Calculated properties

## Pd<sub>4</sub>Sc<sub>3</sub>Ge<sub>4</sub> (Immm)
r2SCAN results
unscreened Drude plasma frequency ħω_p: 2.98 eV
unscreened plasma energy (minimum over polarisation directions): 2.34 eV
lowest plasmon frequency: 16.20 eV
fraction of incident sunlight absorbed by an opaque specimen: 49 %
fraction of daylight transmitted by a 10-nm-thick film: 23 %
width of the photon-energy range with hyperbolic dispersion: 0.00 eV

## InRhZr<sub>2</sub> (P4/mmm)
r2SCAN results
unscreened Drude plasma frequency ħω_p: 3.68 eV
unscreened plasma energy (minimum over polarisation directions): 3.58 eV
lowest plasmon frequency: 12.63 eV
fraction of incident sunlight absorbed by an opaque specimen: 44 %
fraction of daylight transmitted by a 10-nm-thick film: 25 %
width of the photon-energy range with hyperbolic dispersion: 0.00 eV

## Ga<sub>6</sub>Ir<sub>7</sub>Hf<sub>4</sub> (Im-3m)
r2SCAN results
unscreened Drude plasma frequency ħω_p: 2.08 eV
lowest plasmon frequency: 20.90 eV
fraction of incident sunlight absorbed by an opaque specimen: 49 %
fraction of daylight transmitted by a 10-nm-thick film: 14 %
absorptive part ε<sub>2</sub> of the interband dielectric function averaged from 800 to 2500 nm: 22

## NiCo<sub>3</sub> (P-6m2)
r2SCAN results
unscreened Drude plasma frequency ħω_p: 6.94 eV
unscreened plasma energy (minimum over polarisation directions): 6.55 eV
quasi-static Q<sub>LSPR</sub> (−ε<sub>1</sub>/ε<sub>2</sub>) at 633 nm: 0.26
fraction of incident sunlight absorbed by an opaque specimen: 30 %
fraction of daylight transmitted by a 10-nm-thick film: 13 %
width of the photon-energy range with hyperbolic dispersion: 0.00 eV

## YbAu2 (I4/mmm)
r2SCAN results
unscreened Drude plasma frequency ħω_p: 3.60 eV
lowest plasmon frequency: 11.88 eV
quasi-static Q<sub>LSPR</sub> (−ε<sub>1</sub>/ε<sub>2</sub>) at 633 nm: 0.02
fraction of incident sunlight absorbed by an opaque specimen: 43 %
fraction of daylight transmitted by a 10-nm-thick film: 26 %
absorptive part ε<sub>2</sub> of the interband dielectric function averaged from 800 to 2500 nm: 22

## NbHf<sub>2</sub>B<sub>2</sub> (P4/mbm)
r2SCAN results
unscreened Drude plasma frequency ħω_p: 4.78 eV
unscreened plasma energy (minimum over polarisation directions): 4.30 eV
lowest plasmon frequency: 21.06 eV
quasi-static Q<sub>LSPR</sub> (−ε<sub>1</sub>/ε<sub>2</sub>) at 633 nm: 0.27
fraction of incident sunlight absorbed by an opaque specimen: 40 %
fraction of daylight transmitted by a 10-nm-thick film: 35 %

## Pt<sub>4</sub>B<sub>3</sub> (C2/c)
r2SCAN results
unscreened Drude plasma frequency ħω_p: 4.67 eV
quasi-static Q<sub>LSPR</sub> (−ε<sub>1</sub>/ε<sub>2</sub>) at 633 nm: 0.10
fraction of incident sunlight absorbed by an opaque specimen: 40 %
fraction of daylight transmitted by a 10-nm-thick film: 23 %
absorptive part ε<sub>2</sub> of the interband dielectric function averaged from 800 to 2500 nm: 37

## Ni<sub>9</sub>NbGe<sub>2</sub> (P4/mmm)
r2SCAN results
unscreened Drude plasma frequency ħω_p: 2.16 eV
unscreened plasma energy (minimum over polarisation directions): 1.21 eV
lowest plasmon frequency: 17.44 eV
quasi-static Q<sub>LSPR</sub> (−ε<sub>1</sub>/ε<sub>2</sub>) at 633 nm: 0.24
fraction of incident sunlight absorbed by an opaque specimen: 36 %
fraction of daylight transmitted by a 10-nm-thick film: 17 %

## In<sub>2</sub>Pt<sub>7</sub>Ba<sub>3</sub> (R-3m)
r2SCAN results
unscreened Drude plasma frequency ħω_p: 3.36 eV
unscreened plasma energy (minimum over polarisation directions): 2.70 eV
lowest plasmon frequency: 10.82 eV
quasi-static Q<sub>LSPR</sub> (−ε<sub>1</sub>/ε<sub>2</sub>) at 633 nm: 0.10
fraction of incident sunlight absorbed by an opaque specimen: 42 %
fraction of daylight transmitted by a 10-nm-thick film: 26 %

## Rh<sub>2</sub>Eu<sub>3</sub>B<sub>2</sub>N<sub>3</sub> (I4/mmm)
r2SCAN results
unscreened Drude plasma frequency ħω_p: 3.44 eV
unscreened plasma energy (minimum over polarisation directions): 1.43 eV
quasi-static Q<sub>LSPR</sub> (−ε<sub>1</sub>/ε<sub>2</sub>) at 633 nm: 0.04
fraction of incident sunlight absorbed by an opaque specimen: 52 %
fraction of daylight transmitted by a 10-nm-thick film: 43 %
absorptive part ε<sub>2</sub> of the interband dielectric function averaged from 800 to 2500 nm: 15

## Ag<sub>2</sub>YBa (P4/mmm)
r2SCAN results
unscreened Drude plasma frequency ħω_p: 4.37 eV
lowest plasmon frequency: 9.57 eV
fraction of incident sunlight absorbed by an opaque specimen: 43 %
fraction of daylight transmitted by a 10-nm-thick film: 42 %
width of the photon-energy range with hyperbolic dispersion: 0.00 eV
absorptive part ε<sub>2</sub> of the interband dielectric function averaged from 800 to 2500 nm: 21

## SnInPd<sub>2</sub>Sr (P4/nmm)
r2SCAN results
unscreened Drude plasma frequency ħω_p: 5.04 eV
unscreened plasma energy (minimum over polarisation directions): 4.40 eV
lowest plasmon frequency: 11.08 eV
quasi-static Q<sub>LSPR</sub> (−ε<sub>1</sub>/ε<sub>2</sub>) at 633 nm: 1.3
fraction of incident sunlight absorbed by an opaque specimen: 30 %
fraction of daylight transmitted by a 10-nm-thick film: 47 %